{"formula": "chlorine interstitial (Cl_i) in a-In-Ga-Zn-O with In:Ga:Zn = 2:1:1", "case": "where the charge -1 state is a chloride ion with Cl bound to one In at 2.42 Å and one Ga at 2.61 Å, Fermi energy at the conduction band edge, relative to half a Cl2 molecule", "xc": "r2SCAN", "remark": "a learned potential made the glass; not checked against measurements; one site in one model", "E_form, charge state -1 [eV]": -0.87}
{"formula": "CH3C(CH)CH3/Ru(10-15)", "xc": "rev-vdW-DF2", "remark": "this method missed its lab check", "ΔE_form (ref. CH4(g) and H2(g)) [eV]": 2.06}
{"formula": "SiCH3 adsorbed on Co/Si-terminated CoSi2(110)", "xc": "optB88-vdW//rev-vdW-DF2", "remark": "the same calculation in rev-vdW-DF2 missed its lab check", "formation energy (gas-phase references: CH4, SiH4, H2) [eV]": -0.49}
{"formula": "Mo(CO)/Mo(111)", "xc": "r²SCAN+rVV10//rev-vdW-DF2", "remark": "the same calculation in rev-vdW-DF2 missed its lab check", "formation energy (reference phases: Mo(s), CH4(g), H2O(g), H2(g)) [eV]": 1.28}
{"formula": "SiCl3 adsorbed on Rh(111)", "xc": "rev-vdW-DF2", "remark": "this method missed its lab check", "formation energy (gas-phase references: HCl, SiH4, H2) [eV]": -4.22}
{"formula": "one N atom replacing one O atom in a-InGaZnO4", "case": "where the host O had bonds of 1.83 Å to Ga and 2.11, 2.18 and 2.27 Å to In, Fermi level at the bottom of the conduction band, with respect to 1/2 N2 and 1/2 O2", "xc": "HSE06", "remark": "a learned potential made the glass; not checked against measurements, and a related check on crystals missed; one site in one model", "E_form, charge state +1 [eV]": 5.69, "E_form, charge state -1 [eV]": 3.86}
{"formula": "atomic H adsorbed on Ir(111) precovered with 15.5 Zn per nm²", "case": "1.03 nm² cell", "xc": "optB88-vdW//rev-vdW-DF2", "remark": "the same calculation in rev-vdW-DF2 missed its lab check on clean surfaces", "formation energy referenced to gas-phase H2 [eV]": 0.44, "adsorption energy relative to that on the clean surface (positive = destabilized) [eV]": 0.91}
{"formula": "Cp adsorbed on Si-terminated C54-TiSi2(111) precovered with 8.8 Si per nm²", "case": "supercell area of 1.36 nm²", "xc": "rev-vdW-DF2", "remark": "this method missed its lab check on clean surfaces", "ΔE_form (ref. CH4(g) and H2(g)) [eV]": 5.45, "adsorption energy relative to that on the clean surface (positive = destabilized) [eV]": 0.16}